Calculated properties

We ran DFT-PBE on barium manganese cobalt arsenide (BaMnCoAs2) (space group I-4m2) (remark: doubtful) and found that its lattice constant a is 3.982 Å, its lattice parameter c is 13.14 Å, its theoretical density is 6.391 g/cc, its mean NN distance is 2.605 Å and its min. internuclear distance is 2.400 Å.

When the (110) surface of intermetallic MgLuYAl (space group F-43m) (10.2-Å-thick slab) is calculated with DFT-PBEsol, the electronic density of states near the Fermi level (within about 0.2 eV) is 0.877 states/eV per atom.

We ran DFT-PBEsol on Ga substituting for Si (site 1 of 5) in GeSi9 (space group Cm) (1 in 27) (remark: doubtful) and found that its ΔE_sub is 0.5 eV.

When HfTiGe2Si2 (space group C2) is calculated with DFT-PBEsol, the min. internuclear distance is 2.612 Å.